Task: estimate the DFT-PBEsol result for NbNiSi2 [P4/nmm].
Answer: transverse wave speed cT in a polycrystalline solid 4.260 km s⁻¹ and θD^el 590.5 K